First-principles data

Crystal  Case  Functional  Remark  Result
dissociative electron attachment to gas-phase BH₂(AsH₃) producing BH₂⁻ and AsH₃  -  CCSD(T)//ωB97X-D3(BJ)  not checked against measurements; a ground state's spin is unsure; the neutral has a lower form  reaction threshold energy from thermochemistry at 0 K 0.78 eV
bare amorphous InGaZnO4  surface Zn atom (bonded to 4 O; 1.8 Å below the adsorbate-free surface's top heavy atom) beside reacted AlMe2Cl (split into CH3AlCl (on O) and CH3 (on O)), coverage 0.86 per nm²  r2SCAN on r2SCAN+rVV10 geometries  one small patch, and a learned potential made the glass; other products may be lower  ground-state Bader charge of Zn 1.30 e; QTAIM charge of Zn in the presence of the core hole, including the hole's charge 1.88 e